Q: What does r²SCAN, on the structure from r²SCAN+rVV10 give for SbAsO3 in Pca21?
A: The high-frequency dielectric constant calculated with r2SCAN is 4.28.

Q: What does r²SCAN, on the structure from HSE06 give for geikielite (MgTiO3) in R-3?
A: The high-frequency dielectric constant calculated with r2SCAN is 4.36.

Task: estimate the r²SCAN, on the structure from HSE06 result for LuMgCuAs2 in P3m1.
Answer: high-frequency dielectric constant calculated with r2SCAN 12.71

Q: What does r²SCAN, on the structure from r²SCAN+rVV10 give for Cs2Te3 in Cmc21?
A: The high-frequency dielectric constant calculated with r2SCAN is 7.49.

Task: estimate the r²SCAN, on the structure from HSE06 result for W3TiCs2O12 in Cm.
Answer: high-frequency dielectric constant calculated with r2SCAN 4.75

Q: What does r²SCAN, on the structure from r²SCAN give for Ga3ZnTc5Si6 in Cc?
A: The high-frequency dielectric constant calculated with r2SCAN is 24.19.

Task: estimate the r²SCAN, on the structure from HSE06 result for Mg2GeAs2 in Cm.
Answer: high-frequency dielectric constant calculated with r2SCAN 17.12

Task: estimate the r²SCAN, on the structure from HSE06 result for Na2O2 in P-62m.
Answer: high-frequency dielectric constant calculated with r2SCAN 2.34

Q: What does r²SCAN, on the structure from HSE06 give for PbBiO2Cl in Cmcm?
A: The high-frequency dielectric constant calculated with r2SCAN is 5.12.

Task: estimate the r²SCAN, on the structure from HSE06 result for Hg2Si2O5 in C2.
Answer: high-frequency dielectric constant calculated with r2SCAN 2.96

Q: What does r²SCAN, on the structure from HSE06 give for La4B5H9O10 in C2?
A: The high-frequency dielectric constant calculated with r2SCAN is 3.33.